First-principles data

* FeAlTiO5 (space group Cmc21): r²SCAN+U F_vib(50 K) 77 meV per atom, F_vib(100 K) 76 meV per atom, F_vib(200 K) 70 meV per atom, F_vib(298 K) 58 meV per atom, F_vib(600 K) -15 meV per atom, F_vib(1000 K) -164 meV per atom
* Ag2CrF5 (space group Immm): r²SCAN+U average second-order on-site IFC of Ag atoms 60 N/m, average second-order on-site IFC of Cr atoms 439 N/m, average second-order on-site IFC of F atoms 116 N/m
* Mn2Al4Si5O18 (space group Cccm): r²SCAN+U average second-order on-site IFC of Mn atoms 145 N/m, average second-order on-site IFC of Al atoms 471 N/m, average second-order on-site IFC of Si atoms 768 N/m, average second-order on-site IFC of O atoms 358 N/m
* La3OsO7 (space group Cmcm): r2SCAN meta-GGA first-neighbor distance r(Os–O) 1.97 Å, first-neighbor distance r(La–O) 2.33 Å
* Sc2O2S (space group P-3m1), at 600 K: r2SCAN meta-GGA phonon frequency below which 50% of the heat is carried for a grain size of 100 nm 150 cm⁻¹, phonon frequency below which 90% of the heat is carried for a grain size of 100 nm 310 cm⁻¹
* Ca4Mg4Fe3H22 (space group P-43m), electrons in the conduction band: HSE06 with spin–orbit coupling 600 K Seebeck coefficient when doped to 1e+18 carriers per cubic centimeter -679 uV/K, 600 K Seebeck coefficient when doped to 1e+19 carriers per cubic centimeter -482 uV/K, 600 K Seebeck coefficient when doped to 1e+20 carriers per cubic centimeter -292 uV/K, 600 K Seebeck coefficient when doped to 1e+21 carriers per cubic centimeter -130 uV/K
* Sc2MgIr4Ga (space group P4/mmm): r2SCAN meta-GGA a-axis plasma energy 5.4 eV, ħω_p,c 5.4 eV
* BaAgAsS3 (space group C2/m): r²SCAN+rVV10 (remark: has imaginary modes; without LO-TO splitting) highest-frequency Γ mode without LO–TO splitting 409 cm⁻¹
* lepidocrocite (FeO(OH)) (space group Cmc21): HSE06 hybrid DFT high-frequency dielectric constant ε_∞ 4.37, RI 2.09, Δn 0.392, sub-bandgap reflectance 0.124, electronic dipole polarizability 4.65 Å³ per formula unit; vs experiment: refractive index = 2.2 (lepidocrocite, γ, at 589 nm, middle principal value); FeO(OH) (goethite, Pnma): size of the birefringence = 0.15 (at 589 nm)
* Dy2Cu(SO4)2(TeO3)2 (space group P-1), at 600 K: r2SCAN meta-GGA κ_L,a 1.6 W/m-K, b-axis lattice thermal conductivity 1.1 W/m-K, κ_L along c 1.2 W/m-K
* infinite-layer CaCuO2, at 300 K: r2SCAN meta-GGA κ_L,a 12 W/m-K, b-axis lattice thermal conductivity 12 W/m-K, κ_L along c 7.7 W/m-K
* SnGe2O4 (space group P42/mbc), at 600 K: r2SCAN meta-GGA phonon thermal conductivity 4.3 W/m-K, lattice contribution to thermal conductivity in the isotopically pure limit 4.3 W/m-K, phonon thermal conductivity for a grain size of 100 nm 3.0 W/m-K, thermal diffusivity α (lattice only) 1.6 mm²/s, constant-volume heat capacity 2.59 MJ/(m³ K), heat-capacity-weighted anharmonic linewidth (% of frequency) 4.9